Computed values

CsRe(H₃PO₄)(HPO₄)₂ (space group No. 2) / r²SCAN / specific heat at constant volume at 298 K: 0.497 J/(g K)
MnIn₂TiO₆ (space group No. 146), for T = 600 K / r²SCAN+U / 3rd-order/2nd-order force ratio in percent for thermal displacements with classical statistics: 23 / four-phonon share of heat-carrying phonon scattering in per cent: 12 / percent of lattice heat conduction due to interband phonon tunneling: 16